Calculations on cubic SrCaZrTiO$_{6}$ (#216) with HSE06 yield a computed bandgap of 4.0 eV. Calculations on monoclinic Hg$_{2}$Mo$_{5}$O$_{16}$ (#13) with r²SCAN yield a computed bandgap of 2.5 eV. Calculations on La5Sb3 (P63/mcm) with r2SCAN+rVV10 yield a computed bandgap of 0.0 eV. Calculations on EuYSi2O7 (C2) with HSE06 yield a computed bandgap of 3.5 eV. Calculations on kesterite Ag$_{2}$ZnGeSe$_{4}$ with HSE06 yield a computed bandgap of 1.3 eV. Calculations on orthorhombic Ca$_{2}$MgZn (#63) with r²SCAN yield a computed bandgap of 0.0 eV. Calculations on monoclinic Cr$_{3}$O$_{8}$ (#12) with HSE06 yield a computed bandgap of 2.0 eV. With GW (G0W0 from r2SCAN), we obtain for Bi6MoO12 (R-3) a computed bandgap of 2.9 eV. Calculations on triclinic NiPdF$_{5}$ (#2) with r2SCAN+U yield a computed bandgap of 1.1 eV. With r²SCAN, we obtain for BaSr6Ag2 (C2/m) a computed bandgap of 0.0 eV. With r2SCAN+rVV10, we obtain for Tl2RhCl6 (R-3) a computed bandgap of 0.0 eV. Calculations on monoclinic La$_{3}$Ag$_{4}$In$_{7}$ (#12) with r²SCAN yield a computed bandgap of 0.0 eV. With HSE06, we obtain for SnSbSe2 (P21/m) a computed bandgap of 0.0 eV. With HSE06, we obtain for SrMgF4 (P21) a computed bandgap of 9.1 eV. Calculations on monoclinic CoIF$_{2}$ (#12) with HSE06 yield a computed bandgap of 0.0 eV. With r²SCAN, we obtain for monoclinic Ca$_{3}$Pt$_{3}$Si (#12) a computed bandgap of 0.0 eV.